First-principles data

## Pca2₁ HfO2 with Mg on 3.12% and Nb on 6.25% of the cation sites, zero stress, single Hf29Nb2MgO64 SQS, homogeneous polarization switching via the tetragonal phase
r2SCAN meta-GGA results
remark: not checked against measurements
energy offset of the reversed-polarization state from the starting state, without dopant migration: -1.2 meV per formula unit
Psp (half the switching charge along c): 51.9 μC/cm2